- tetragonal BaPdGaSi2 in I4mm: PET-OMAD-S (machine-learned potential) lowest zone-center optical phonon frequency (negative if imaginary) 84.74 cm-1
- Rh3CoGa2 in P-3m1: r2SCAN meta-GGA lowest zone-center optical phonon frequency (negative if imaginary) 130.2 cm-1
- trigonal Hf2SnS3Te3 in P3m1: r²SCAN+rVV10 lowest zone-center optical phonon frequency (negative if imaginary) 16.85 cm-1
- Ta7Mo in Cmmm, -0.8% biaxial strain in the (010) plane: DFT (PBEsol) lowest zone-center optical phonon frequency (negative if imaginary) 98.46 cm-1